Crystal	Symmetry	System	Theory	Remark	Mean distance from N to 2 O neighbours (for the defect's N) [Å]
bixbyite In2O3	Ia-3	nitrogen-zinc pair (N_O–Zn_In), C1-symmetric defect with net charge +4	RPBE at r2SCAN's lattice	the defect has a further local mode, which wasn't calculated	1.264
GaInO4Zn	P2/m	nitrogen-vacancy pair (N_O–V_In), row-type Ga/Zn arrangement, net charge: +1, defect symmetry: C1	RPBE at r2SCAN's lattice	the defect has a further local mode, which wasn't calculated	1.394
HfO2	Pca21	magnesium-nitrogen pair (Mg_Hf–N_O), defect charge +2, O site with CN = 3, C1 point symmetry	PBEsol at r2SCAN's lattice	-	1.358